First-principles data

1. amorphous In-Ga-Zn oxide (In:Ga:Zn = 3:1:2), O atom (bonded to 2 In, 1 Ga and 1 Zn; to 1 In, 1 Ga and 1 Zn without the defect; 3.01 Å from the defect) at an O vacancy holding two H (charge 0; as two H on metals; the missing O was bonded to 1 In, 1 Ga and 2 Zn; nearest metals Zn at 1.9 Å, Ga at 1.9 Å, Zn at 2.2 Å, In at 2.8 Å and Ga at 3.4 Å): LAK on r2SCAN geometries (remark: such values missed their lab check; a learned potential made the glass) C_Q(¹⁷O) 4.15 MHz
2. *CH₃NHCCH₂ → *CH₂CNHCH₂ + *H over Ni(111): RPBE//rev-vdW-DF2 barrier height from the adsorbed reactant to the transition state 1.05 eV
3. Ge(110), with one H on each top Ge atom, etch step (*Ge)(*GeH)GeF2 + HCl(g) → (*Ge)GeClF2 + *GeH2 (HCl breaking the Ge-Ge chain bond; once the site has reacted with 1 HF), 1.36 nm² cell: HSE06-D3(BJ)//r2SCAN+rVV10 (remark: r2SCAN+rVV10 missed its lab check on barriers) activation barrier relative to the adsorbed reactants 1.71 eV, E(TS) − E(separated reactants) 1.41 eV, ΔE‡_rev 1.02 eV
4. SiH₂OC(CH₃)(CHC(CH₃)(O)) adsorbed at the PtSi(011) facet terminated by silicon atoms (cell edges ordered b < a < c): r2SCAN+rVV10//rev-vdW-DF2 (remark: the same calculation in rev-vdW-DF2 missed its lab check; some starts fell apart, so it may be short-lived) E_f (vs. CH₄(g), H₂O(g), SiH₄(g), H₂(g)) 2.66 eV
5. p(2×2) asymmetric-dimer reconstruction of clean Si(100), Cl atom (bonded to Al, and to Si of the surface; one of 2 alike) of intact adsorbed AlMeCl2, surface coverage 0.85 nm⁻²: r2SCAN ΔSCF on r2SCAN+rVV10 geometries (remark: its lab check passed, but had no case like this; at best metastable, as a reacted form is lower) Cl 2p3/2 binding energy (referenced to the vacuum level of the adsorbate-free surface, calibrated to one measured line) 204.87 eV
6. bare W(110), Hf atom (in C10H10Hf; bonded to 8 C, and to 4 W of the surface) of reacted HfCp2Me2 (split into C10H10Hf (on W) and 2 × CH3 (on W)), coverage 0.88 per nm²: RPBE ΔSCF on r2SCAN+rVV10 geometries (remark: its lab check passed, but had no case like this; its calibration, in a metal, may not carry over; other products may be lower; less sure for a transition metal in a compound) binding energy of the Hf 4f7/2 photoemission line (zero at the Fermi level, calibrated using one measured line) 14.73 eV
7. diffusion of the interstitial H along the Σ3 (112)[1-10] symmetric tilt grain boundary in CsCl-type IrAl: RPBE (remark: not checked against measurements) segregation energy relative to the same defect in bulk IrAl (negative = favourable) -0.93 eV
8. methyl-terminated amorphous SiO₂ with residual OH (2.8 Si-CH₃ and 1.4 OH per nm²), a model of SiOCH, reaction O-H* + Ru(EtCp)2 → O-Ru(EtCp)* + EtCpH (Ru(EtCp)2 = bis(ethylcyclopentadienyl)ruthenium) at a full inhibitor layer of (dimethylamino)dimethyl(3,3,3-trifluoropropyl)silane (bound by SiMe2(C2H4CF3)(NMe2) + H* → SiC5H10F3* + C2H7N; 0.7 per nm²), supercell area of 1.45 nm²: r2SCAN+rVV10 (remark: an unconfirmed saddle; includes a rearrangement of the surface; one patch of a glass that a learned potential made; the slab may have a lower form) reacting H-C distance at the transition state 1.38 angstrom, reacting Ru-O distance at the transition state 2.14 angstrom, reacting O-H distance at the transition state 1.23 angstrom, TS Ru–C distance (reacting, shortest of 5) 2.17 angstrom, longest reacting Ru–C distance at the TS (of 5) 3.05 angstrom
9. theta-aluminum(III) oxide, F–vacancy complex (F_{O}–V_{O}), energetically preferred configuration in each charge state: DFT-HSE06 (remark: not checked against measurements) E_f(strained) − E_f(unstrained) for q = +1 at E_F = E_VBM, hydrostatic ΔV/V_0 = -1.5% -16 meV, E_f(strained) − E_f(unstrained) for q = +1 at E_F = E_VBM, hydrostatic ΔV/V_0 = +1.5% 6 meV, ΔE_form (-2% biaxial strain, (001) plane, q = +1, E_F at VBM) -104 meV, ΔE_form (+2% biaxial strain, (001) plane, q = +1, E_F at VBM) 55 meV, formation energy relative to the unstrained crystal at -1% strain under [100] uniaxial stress, charge +1, Fermi energy at the valence band edge 14 meV, formation energy relative to the unstrained crystal at +1% strain under [100] uniaxial stress, charge +1, Fermi energy at the valence band edge -23 meV
10. SiH₃OC(CH₃)(CHC(CH₃)(O))* → acac* + SiH₃* on Ir(111), acac: acetylacetonate: optB88-vdW//rev-vdW-DF2 (remark: the same calculation in rev-vdW-DF2 missed its lab check; the path may rise further; the barrier may be far too high, as the path may not begin at the reactant's lowest pose; it probably has a faster way to split; only an estimate, as no saddle converged; further bonds break past the saddle) E_a,app (from the gas-phase reactant) -1.01 eV
11. N on O's site in amorphous In-Ga-Zn oxide (In:Ga:Zn = 2:3:1), at an O site originally bonded to Ga at 1.87 Å, Ga at 2.04 Å, In at 2.26 Å, In at 2.41 Å: HISS (remark: a learned potential made the glass; not checked against measurements, and a related check on crystals missed; a single hole may be bound too weakly; one site in one model; may include the glass's own relaxation) effective correlation energy U 0.22 eV
12. reduced-density amorphous InGaZnO₄ (ρ = 5.24 g cm⁻³), pristine: HSE06 on r2SCAN geometries (remark: such values missed their lab check; a learned potential made the glass) mean absolute C_Q(¹⁷O), avg. of 8 quenched samples 4.25 MHz, minimum over 8 quenched structures of the average absolute quadrupolar coupling C_Q for ¹⁷O 4.02 MHz, ¹⁷O NMR quadrupolar coupling C_Q (mean absolute value, maximum over 8 melt-quench models) 4.45 MHz, scatter (1σ) of the mean size of the quadrupole coupling C_Q of ¹⁷O (over 8 quenched samples) 0.14 MHz, mean size of the quadrupole coupling C_Q of ⁶⁷Zn (mean over 8 quenched samples) 26.3 MHz, mean size of the quadrupole coupling C_Q of ⁶⁷Zn (lowest of 8 quenched samples) 23.5 MHz